With r2SCAN meta-GGA, we obtain for the 36 In atoms in amorphous In-Ga oxide (In:Ga = 1:1) (defect-free, quenched sample 6) (remark: such values missed their lab check, which had only other elements; a learned potential made the glass) a mean absolute ¹¹⁵In NQCC (C_Q) over all In nuclei of 218 MHz, an average absolute nuclear quadrupole coupling constant (C_Q) of ¹¹⁵In for the 19 sites with 5-fold oxygen coordination of 226 MHz and an average absolute nuclear quadrupole coupling constant (C_Q) of ¹¹⁵In for the 15 sites with 6-fold oxygen coordination of 202 MHz.
Calculations on the 24 In atoms in amorphous In-Ga-Zn-O (In:Ga:Zn = 2:3:1) (quenched structure 5, no defects) with r2SCAN meta-GGA (remark: such values missed their lab check, which had only other elements; a learned potential made the glass) yield a mean absolute ¹¹⁵In NQCC (C_Q) over all In nuclei of 198 MHz, an average absolute nuclear quadrupole coupling constant (C_Q) of ¹¹⁵In for the 8 sites with 5-fold oxygen coordination of 201 MHz and an average absolute nuclear quadrupole coupling constant (C_Q) of ¹¹⁵In for the 16 sites with 6-fold oxygen coordination of 197 MHz.
With r2SCAN meta-GGA, we obtain for the 7 In atoms in amorphous In-Ga-Zn-O (In:Ga:Zn = 1:3:6) (quenched structure 6, no defects) (remark: such values missed their lab check, which had only other elements; a learned potential made the glass) a mean absolute ¹¹⁵In NQCC (C_Q) over all In nuclei of 178 MHz, an average absolute nuclear quadrupole coupling constant (C_Q) of ¹¹⁵In for the 4 sites with 5-fold oxygen coordination of 194 MHz and an average absolute nuclear quadrupole coupling constant (C_Q) of ¹¹⁵In for the 3 sites with 6-fold oxygen coordination of 157 MHz.
With HSE06 on r2SCAN geometries, we obtain for the 54 In atoms in amorphous In-Ga oxide (In:Ga = 3:1) (defect-free, quenched sample 8) (remark: such values missed their lab check, which had only other elements; a learned potential made the glass) a mean absolute ¹¹⁵In NQCC (C_Q) over all In nuclei of 201 MHz, an average absolute nuclear quadrupole coupling constant (C_Q) of ¹¹⁵In for the 18 sites with 5-fold oxygen coordination of 218 MHz and an average absolute nuclear quadrupole coupling constant (C_Q) of ¹¹⁵In for the 33 sites with 6-fold oxygen coordination of 192 MHz.
Calculations on the 12 In atoms in amorphous In-Ga-Zn-O (In:Ga:Zn = 1:3:2) (quenched structure 6, no defects) with r2SCAN meta-GGA (remark: such values missed their lab check, which had only other elements; a learned potential made the glass) yield a mean absolute ¹¹⁵In NQCC (C_Q) over all In nuclei of 212 MHz, an average absolute nuclear quadrupole coupling constant (C_Q) of ¹¹⁵In for the 6 sites with 5-fold oxygen coordination of 256 MHz and an average absolute nuclear quadrupole coupling constant (C_Q) of ¹¹⁵In for the 6 sites with 6-fold oxygen coordination of 168 MHz.